- Sn2HfGeO8 in #35, +1.5% uniaxial strain along [100]: DFT (LDA) cell length a 6.677 Å, cell parameter along the b axis 6.618 Å, cell length c 6.188 Å, ρ_calc 7.488 g/cm³, average distance from each atom to its closest neighbor 1.967 Å, shortest Ge–neighbor distance in the first coordination shell 1.900 Å
- Mo5W3N8 in #8, +1% biaxial strain in the (001) plane: DFT-PBEsol cell length a 9.948 Å, cell parameter along the b axis 5.732 Å, cell length c 5.627 Å, ρ_calc 11.83 g/cm³, average distance from each atom to its closest neighbor 2.146 Å, shortest W–neighbor distance in the first coordination shell 2.110 Å
- In4Ga4P5As3 in Cm, -0.8% uniaxial strain along [010]: DFT-PBE cell length a 14.33 Å, cell parameter along the b axis 8.147 Å, cell length c 7.162 Å, ρ_calc 4.729 g/cm³, average distance from each atom to its closest neighbor 2.466 Å, shortest As–neighbor distance in the first coordination shell 2.472 Å
- VCuOTe in #129, -1% biaxial strain in the (001) plane: DFT-PBEsol cell length a 3.553 Å, cell length c 9.485 Å, ρ_calc 7.158 g/cm³, average distance from each atom to its closest neighbor 2.299 Å, shortest Te–neighbor distance in the first coordination shell 2.663 Å, longest Te–neighbour distance in the first coordination sphere 2.663 Å